Calculated properties

PET-OMat-S (machine-learned potential) predicts that hexagonal Ir3Re (space group #194) has a lowest zone-centre optic mode frequency (negative when imaginary) of 75.29 1/cm. GGA-PBEsol gives tetragonal Al3Ag2Ta (space group #99) a lowest zone-centre optic mode frequency (negative when imaginary) of 39.81 1/cm. Stillinger-Weber (force field) gives trigonal ZnHgS2 (space group #156) a lowest zone-centre optic mode frequency (negative when imaginary) of 74.55 1/cm. r²SCAN predicts that tetragonal ZnAg3La4 (space group #123) (at 8 gigapascals) has a lowest zone-centre optic mode frequency (negative when imaginary) of 42.73 1/cm.